DFT results

* InBi (I4/m): DFT (LDA) density of electronic states g(E) within roughly 0.2 eV on either side of the Fermi level 0.507 states/eV per atom